r²SCAN gives the C-O interstitial pair in W in Im-3m, No. 229 (108-site cell, pair separation 2.51 Å, 2 common host neighbours, C with 6 and O with 4 W neighbours) an excess relaxation volume of the pair over the two separated defects combined of -0.2 Å3, a max. displacement of a matrix atom of 0.35 Å, a QTAIM atomic charge q(C) of -1.60 e, a closest C-W contact of 1.94 Å, a QTAIM atomic charge q(O) of -1.27 e and a closest O-W contact of 1.95 Å.
DFT-LDA predicts that vacancy-compensated La-doped Pca2₁ Hf0.5Zr0.5O2, La on 12.5% of cation sites and vacancies on 3.12% of O sites (in-plane lattice fixed to the polar phase's (001) plane at 0% biaxial strain, most stable orientation of this phase, one Hf14Zr14La4O62 special quasirandom structure) (remark: not checked against measurements) has a smallest pseudocubic lattice constant of 5.067 Å, an intermediate pseudocubic lattice parameter of 5.112 Å and a longest edge of the pseudocubic cell of 5.228 Å.
r2SCAN+rVV10 with HSE06 band edges gives O_i in GeAsSe in Pnna, No. 52 (remark: a lower state may be missing; the guest may have taken a host atom's site) an E(2+/0) - E_VBM of 0.31 eV and an E_CBM - E(2+/0) of 1.96 eV.
rev-vdW-DF2 predicts that an ordered monolayer of the carboxylic acid C9H18O2 (R-COOH → RCOO* + H*, R = octyl, H* on a surface anion) on bare tetragonal SrTiO3(001), TiO2-ended (Γ = 3.3 molecules nm⁻², 1/cell) (remark: this kind of calculation missed its lab check; such changes were mostly too negative) has a work function shift ΔΦ on coating (vacuum-level step, excluding band bending) of -0.96 eV.
HSE gives the (Be_C–Mg_C) defect complex in diamond (C) (charge +1, spin 1/2, about Cs symmetry, nucleus: C with 4 C at 1.53 to 1.55 Å, 2.37 Å from the atom with the most spin, mean of 2 alike) a ¹³C isotropic hyperfine parameter a_iso of 21.7 MHz, an axial component b of the carbon-13 hyperfine tensor (A∥ = a + 2b) of 4.73 MHz, a local spin population from Voronoi analysis of 0.034 electrons, a local s-channel spin population (PAW-sphere projection) of 0.004 electrons and a p-orbital spin population in the atom's PAW sphere of 0.024 electrons.
r2SCAN-D4//ωB97X-D3(BJ) predicts that the gas-phase protolysis Sc(Me-amd)Cp2 + HCl → ScCp2Cl + HMe-amd (HMe-amd: N,N'-dimethylacetamidine, Me-amd: N,N'-dimethylacetamidinate) (remark: the same calculation in ωB97M-V missed its lab check on activation energies) has a relative enthalpy ΔH of the singlet TS in step 1 of 2 at 298 K (separated reactants as zero) of -48.3 kJ/mol.
rev-vdW-DF2 gives the reaction SiH4* + Cl* → SiH3* + HCl* on Si/Ti-terminated C54-TiSi2(131) (axes a < b < c) (remark: this method missed its lab check; the path's real top is probably higher; probably too high; only an estimate, as no saddle converged; a reactant or product has no intact minimum) a transition-state energy relative to the separately adsorbed reactants of 1.86 eV.
DD-r2SCAN predicts that Sn on Zn's site in zinc-blende ZnSe in F-43m (net spin 1 μB at charge +1 and 0 μB at charge 0) (remark: such values missed their lab check) has a luminescence band width at 0 K for capture of an electron by the defect with charge +1 of 0.22 eV and an emission FWHM at 0 K for hole capture in charge state 0 of 0.21 eV.
HSE predicts that Pt_Al in corundum (Al2O3) (charge 0, spin 1/2, about C1 symmetry, nucleus: O with 3 Al at 1.87 to 2.04 Å and 1 Pt at 2.03 Å, 2.03 Å from the atom with the most spin) has a ¹⁷O isotropic hyperfine coupling constant of -13.7 MHz, a uniaxial hyperfine constant b of the oxygen-17 nucleus (A∥ = a + 2b) of -3.69 MHz, a ¹⁷O quadrupolar coupling constant C_Q of -4.33 MHz, an asymmetry parameter of the electric-field-gradient (EFG) tensor of 0.74, a local spin population from Voronoi analysis of 0.016 electrons and a local s-channel spin population (PAW-sphere projection) of 0.002 electrons.
rev-vdW-DF2 gives Mo((CH3)3CN)2Cl2* → Mo((CH3)3CN)2Cl* + Cl* on Mo(110) with 11.4 O nm⁻² preadsorbed (slab cell with a surface area of 1.75 nm²) (remark: this method missed its lab check on clean surfaces' barriers; the layer has a lower arrangement that the search missed; the barrier may be too high, as the path starts above the reactants' lowest state; the layer rearranges into a higher form than its reference, and a lower one may exist; the clean surface's value is doubtful) a transition-state destabilization relative to the clean surface, both energies referenced to the gas (positive = less stable) of 4.25 eV.
LDA on r2SCAN+rVV10 geometries gives a freestanding anatase (I41/amd) TiO2 (101) slab with 6 cation layers (bare 2×1 supercell of 39 Å² with 1 Al substituting for Ti and 1 interstitial H, dopants in cation layer 2 from the surface) (remark: the same calculation in r2SCAN+rVV10 missed its lab check) a dopant site energy relative to the mid-film position (negative = more stable) of -0.085 eV per Al.
r2SCAN with HSE06 band edges gives Au_i in ordered In0.25Al0.75P in P-43m, No. 215 (chemically ordered alloy) (remark: a lower state may be missing) a no-phonon line energy for hole trapping by the defect in charge state 0 of 1.78 eV, a relaxation energy for hole capture in charge state 0 of 0.45 eV, an average vibrational quantum for hole capture by a center of charge 0 of 28 meV, a S (Huang–Rhys, lower bound) for h⁺ capture at q = 0 of 16.2, a classical hole capture barrier (q = 0) of 0.96 eV and an emission FWHM at room temperature for hole capture in charge state 0 of 0.38 eV.